Calculated properties

Calculations on the (0 0 1) surface of Ba2CrO4 in P2_1/c, No. 14 (terminated by Ba over O, pattern: 2 of 2 that end so, from the bulk band edges) with r²SCAN+U yield an ionisation energy of 2.30 eV.
With r²SCAN+rVV10, we obtain for Ce2AgBr8 in C2/m, No. 12 an exfoliation energy of 13.5 meV/Å^2, an exfoliation energy E_exf of 65 meV/atom, a Φ_monolayer of 6.30 eV and a net magnetic moment of the monolayer of 1 μB per formula unit.